Formula, Space group, System, Theory, Remark, Isotropic ²⁹Si hyperfine coupling a [MHz], Axial ²⁹Si hyperfine coupling b (A∥ = a + 2b) [MHz]
diamond cubic Si, Fd-3m, "Au on Si's site next to interstitial H, charge +1, spin 1/2, about C1 symmetry, nucleus: Si with 3 Si at 2.33 to 2.36 Å and 1 Au at 2.49 Å, with the most spin", PBEsol on HSE06 geometries, the isotropic part lacks core polarization, -69.2, -23.1